formula; system; theory; remark; result
a-HfO₂ with a surface OH coverage of 6.7 per nm²; inhibitor layer of benzotriazole (bound by benzotriazole + OH* → C6H4N3* + H2O), 1.19 nm² periodic slab model; ωB97M-V//r2SCAN+rVV10; "r2SCAN+rVV10 missed its lab check on layers' densities and losses; one patch of a glass that a learned potential made"; "ΔE_rxn per added molecule, 0 → 0.8 nm⁻² -0.46 eV; ΔE_rxn per added molecule, 0.8 → 1.7 nm⁻² -0.36 eV; ΔE_rxn per added molecule, 1.7 → 2.5 nm⁻² -0.84 eV; ΔE_rxn per added molecule, 2.5 → 3.3 nm⁻² -0.41 eV; ΔE_rxn per added molecule, 3.3 → 4.2 nm⁻² -0.27 eV; ΔE_rxn per added molecule, 4.2 → 5 nm⁻² 0.70 eV"
bare Ru(0001); inhibitor layer of ethanol (bound by EtOH → C2H5O* + ½ H2), 1.57 nm² cell; rev-vdW-DF2//r2SCAN+rVV10; r2SCAN+rVV10 missed its lab check on layers' densities and losses; "ΔE_rxn per added molecule, 4.4 → 5.1 nm⁻² -0.30 eV; ΔE_rxn per added molecule, 5.1 → 5.7 nm⁻² -0.33 eV; ΔE_rxn per added molecule, 5.7 → 6.3 nm⁻² -0.11 eV"
amorphous SiO2 with 4.1 OH per nm²; inhibitor layer of (3-aminopropyl)triethoxysilane (bound by APTES + H* → SiC7H18NO2* + C2H6O), 1.45 nm² cell; rev-vdW-DF2//r2SCAN+rVV10; "r2SCAN+rVV10 missed its lab check on layers' densities and losses; one patch of a glass that a learned potential made; the slab has a lower form"; "ΔE_rxn per added molecule, 0 → 0.7 nm⁻² -1.33 eV; ΔE_rxn per added molecule, 0.7 → 1.4 nm⁻² -1.19 eV; ΔE_rxn per added molecule, 1.4 → 2.1 nm⁻² -0.05 eV"
pristine Cu(111); inhibitor layer of butylphosphonic acid (bound by BuPO3H2 → PC4H10O3* + ½ H2), 1.48 nm² periodic slab model; RPBE//r2SCAN+rVV10; r2SCAN+rVV10 missed its lab check on layers' densities and losses; "ΔE_rxn per added molecule, 4 → 4.7 nm⁻² 0.22 eV; ΔE_rxn per added molecule, 4.7 → 5.4 nm⁻² 3.25 eV; ΔE_rxn per added molecule, 5.4 → 6.1 nm⁻² 4.75 eV"
bare W(110); inhibitor layer of bis(dimethylamino)dimethylsilane (bound by SiMe2(NMe2)2 → SiC4H12N* + C2H6N*), 1.48 nm² cell; rev-vdW-DF2//r2SCAN+rVV10; r2SCAN+rVV10 missed its lab check on layers' densities and losses; "ΔE_rxn per added molecule, 0 → 0.7 nm⁻² -3.00 eV; ΔE_rxn per added molecule, 0.7 → 1.3 nm⁻² -2.55 eV; ΔE_rxn per added molecule, 1.3 → 2 nm⁻² 1.83 eV"
a-Al₂O₃ with a surface OH coverage of 7.2 per nm²; inhibitor layer of butyltrihydroxysilane (bound by Si(nBu)(OH)3 + OH* → SiC4H11O3* + H2O), 1.11 nm² periodic slab model; HSE06-D3(BJ)//r2SCAN+rVV10; "r2SCAN+rVV10 missed its lab check on layers' densities and losses; one patch of a glass that a learned potential made; sensitive to the site; the slab has a lower form"; "ΔE_rxn per added molecule, 0 → 0.9 nm⁻² -1.49 eV; ΔE_rxn per added molecule, 0.9 → 1.8 nm⁻² -1.21 eV; ΔE_rxn per added molecule, 1.8 → 2.7 nm⁻² -1.06 eV; ΔE_rxn per added molecule, 2.7 → 3.6 nm⁻² -1.06 eV; ΔE_rxn per added molecule, 3.6 → 4.5 nm⁻² -0.05 eV"
β-Si₃N₄(0001) (6.0 OH/nm², 6.0 NH/nm²); ordered monolayer of the silanetriol C11H26O3Si (O-H* + R-Si(OH)3 → O-Si(OH)2R* + H2O, R = undecyl); r2SCAN+rVV10 on rev-vdW-DF2 geometries; "not checked against measurements; the silanes aren't cross-linked; a small difference, which magnifies errors"; grafting energy per additional molecule between grafting densities of 2.00 and 4.00 nm⁻² (negative = favourable) -0.9 eV
bare Mo(110); inhibitor layer of N,N-dimethylaniline (bound by PhNMe2 → C8H10N* + ½ H2), 1.54 nm² cell; optB88-vdW//r2SCAN+rVV10; "r2SCAN+rVV10 missed its lab check on layers' densities and losses; its electronic state is in doubt"; ΔE_rxn per added molecule, 2 → 2.6 nm⁻² 0.72 eV
adsorbate-free monoclinic WO₃(001) surface; ordered monolayer of the alcohol C4H10O (R-OH → RO* + H*, R = butyl, H* on a surface anion); rev-vdW-DF2; "not checked against measurements; a small difference, which magnifies errors; at one density or more, protons moved, so the layer isn't quite the equation's product"; grafting energy per additional molecule between grafting densities of 1.84 and 3.69 nm⁻² (negative = favourable) -1.6 eV
clean gold (111) surface; ordered monolayer of the phosphonic acid C6H7O3P (R-PO(OH)2 → RPO3H* + ½ H2, R = phenyl); optB88-vdW on rev-vdW-DF2 geometries; "not checked against measurements; without the herringbone reconstruction; a small difference, which magnifies errors"; "grafting energy per additional molecule between grafting densities of 3.43 and 3.92 nm⁻² (negative = favourable) -1.4 eV; grafting energy per additional molecule between grafting densities of 3.92 and 4.58 nm⁻² (negative = favourable) -2.1 eV"
wurtzite CoO(0001) with 5.7 bridging OH per nm² (a model of cobalt's native oxide); inhibitor layer of aniline (bound by aniline + OH* → C6H6N* + H2O), 1.40 nm² cell; optB88-vdW//r2SCAN+rVV10; "r2SCAN+rVV10 missed its lab check on layers' densities and losses; this method nearly closes the oxide's gap"; "ΔE_rxn per added molecule, 0 → 0.7 nm⁻² -0.20 eV; ΔE_rxn per added molecule, 0.7 → 1.4 nm⁻² -0.20 eV; ΔE_rxn per added molecule, 1.4 → 2.1 nm⁻² -0.24 eV; ΔE_rxn per added molecule, 2.1 → 2.8 nm⁻² -0.30 eV; ΔE_rxn per added molecule, 2.8 → 3.6 nm⁻² -0.03 eV; ΔE_rxn per added molecule, 3.6 → 4.3 nm⁻² 0.24 eV"
amorphous MoO₃ with an OH density of 4.1 nm⁻², as a model of native Mo oxide; inhibitor layer of 3-hexyne (bound by hexyne + H* → C6H11*), 1.46 nm² periodic slab model; optB88-vdW//r2SCAN+rVV10; "r2SCAN+rVV10 missed its lab check on layers' densities and losses; one patch of a glass that a learned potential made"; "ΔE_rxn per added molecule, 0 → 0.7 nm⁻² -2.07 eV; ΔE_rxn per added molecule, 0.7 → 1.4 nm⁻² -1.76 eV; ΔE_rxn per added molecule, 1.4 → 2 nm⁻² -1.83 eV; ΔE_rxn per added molecule, 2 → 2.7 nm⁻² -1.76 eV; ΔE_rxn per added molecule, 2.7 → 3.4 nm⁻² -0.98 eV"
model ruthenium native oxide, disordered RuO₂ on Ru(0001), OH density 3.8 per nm²; inhibitor layer of butanethiol (bound by BuSH + OH* → C4H9S* + H2O), 1.57 nm² periodic slab model; rev-vdW-DF2//r2SCAN+rVV10; "r2SCAN+rVV10 missed its lab check on layers' densities and losses; its electronic state is in doubt; one patch of a glass that a learned potential made; sensitive to the site"; "ΔE_rxn per added molecule, 0 → 0.6 nm⁻² -1.51 eV; ΔE_rxn per added molecule, 0.6 → 1.3 nm⁻² -1.42 eV; ΔE_rxn per added molecule, 1.3 → 1.9 nm⁻² -1.33 eV; ΔE_rxn per added molecule, 1.9 → 2.5 nm⁻² -0.94 eV; ΔE_rxn per added molecule, 2.5 → 3.2 nm⁻² -1.19 eV; ΔE_rxn per added molecule, 3.2 → 3.8 nm⁻² -0.89 eV"
pristine Pt(111); inhibitor layer of butylphosphonic acid (bound by BuPO3H2 → PC4H10O3* + ½ H2), 1.67 nm² periodic slab model; r2SCAN+rVV10; "this method missed its lab check on layers' densities and losses; the full layer is bonded otherwise than a lone molecule"; "ΔE_rxn per added molecule, 4.2 → 4.8 nm⁻² -1.27 eV; ΔE_rxn per added molecule, 4.8 → 5.4 nm⁻² 0.44 eV"
bare C54-TiSi2(001); inhibitor layer of aniline (bound by aniline → C6H6N* + H*), 1.57 nm² cell; r2SCAN+rVV10; "this method missed its lab check on layers' densities and losses; the full layer is bonded otherwise than a lone molecule; the slab has a lower form"; "ΔE_rxn per added molecule, 3.8 → 4.5 nm⁻² -1.07 eV; ΔE_rxn per added molecule, 4.5 → 5.1 nm⁻² -0.62 eV"
OH-covered Cu₂O(100) (5.6 bridging OH per nm²), a model for native Cu oxide; inhibitor layer of butanethiol (bound by BuSH + OH* → C4H9S* + H2O), 1.43 nm² periodic slab model; optB88-vdW//r2SCAN+rVV10; r2SCAN+rVV10 missed its lab check on layers' densities and losses; "ΔE_rxn per added molecule, 0 → 0.7 nm⁻² -1.21 eV; ΔE_rxn per added molecule, 0.7 → 1.4 nm⁻² -1.28 eV; ΔE_rxn per added molecule, 1.4 → 2.1 nm⁻² -1.40 eV; ΔE_rxn per added molecule, 2.1 → 2.8 nm⁻² -1.40 eV; ΔE_rxn per added molecule, 2.8 → 3.5 nm⁻² -1.37 eV; ΔE_rxn per added molecule, 3.5 → 4.2 nm⁻² -1.45 eV"
dimerized Si(100)-(2×1) surface saturated with one Cl atom per dimer atom; inhibitor layer of butanethiol (bound by BuSH + Cl* → C4H9S* + HCl), 1.18 nm² periodic slab model; optB88-vdW//r2SCAN+rVV10; "r2SCAN+rVV10 missed its lab check on layers' densities and losses; this layer may not form"; ΔE_rxn per added molecule, 5.1 → 5.9 nm⁻² 0.38 eV
bare rutile TiO2(110); ordered monolayer of the thiol C8H18S (R-SH → RS* + H*, R = octyl, H* on a surface anion); r2SCAN+rVV10 on rev-vdW-DF2 geometries; "not checked against measurements; sensitive to the slab's thickness; a small difference, which magnifies errors; at one density or more, not every molecule is bonded to the surface; at one density or more, protons moved, so the layer isn't quite the equation's product"; grafting energy per additional molecule between grafting densities of 3.49 and 5.23 nm⁻² (negative = favourable) -0.7 eV
bare TiN(100); inhibitor layer of 1,3-dimethylimidazol-2-ylidene (bound by IMe → C5H7N2* + ½ H2), 1.78 nm² cell; RPBE//r2SCAN+rVV10; r2SCAN+rVV10 missed its lab check on layers' densities and losses; "ΔE_rxn per added molecule, 0 → 0.6 nm⁻² -0.13 eV; ΔE_rxn per added molecule, 0.6 → 1.1 nm⁻² 0.15 eV; ΔE_rxn per added molecule, 1.1 → 1.7 nm⁻² -0.12 eV; ΔE_rxn per added molecule, 1.7 → 2.2 nm⁻² 0.30 eV; ΔE_rxn per added molecule, 2.2 → 2.8 nm⁻² -0.01 eV; ΔE_rxn per added molecule, 2.8 → 3.4 nm⁻² 1.61 eV"